First-principles data

When Si2H6* → SiH3SiH2* + H* on acac-precovered Ru(0001) (2.5 acac/nm²) (1.59 nm² cell, acac: acetylacetonate) is calculated with r2SCAN+rVV10//rev-vdW-DF2 (remark: the same calculation in rev-vdW-DF2 missed its lab check on clean surfaces' barriers; any barrier to entering the layer is left out; the top lies below the separated reactants or products), the TS energy vs. gas-phase reactant is -4.98 eV. When HCOOH* → HCOO* + H* on Mo(110) precovered with 2.7 N(CH3)2/nm² (slab cell with a surface area of 1.12 nm²) is calculated with r2SCAN+rVV10//rev-vdW-DF2 (remark: the same calculation in rev-vdW-DF2 missed its lab check on clean surfaces' barriers; any barrier to entering the layer is left out), the TS energy vs. gas-phase reactant is -1.46 eV.